According to r2SCAN+rVV10, AgIn3Sb2Te2 [P-4m2] (for T = 600 K) has a κ_lat of 1.1 W m-1 K-1, a kL (no isotope scattering) of 1.1 W m-1 K-1, a κ_lat (grain size 100 nm) of 0.82 W m-1 K-1, a thermal diffusivity α (lattice only) of 0.90 mm²/s, a ρc_v of 1.21 MJ/(m³ K) and a Cv-weighted anharmonic phonon linewidth as % of frequency of 6.7. According to r2SCAN, Ca3HfZr2N6 [C2/m] (at 300 K) has a lattice thermal conductivity along the a axis of 7.1 W m-1 K-1, a lattice thermal conductivity along the b axis of 10 W m-1 K-1 and a lattice thermal conductivity along the c axis of 6.8 W m-1 K-1.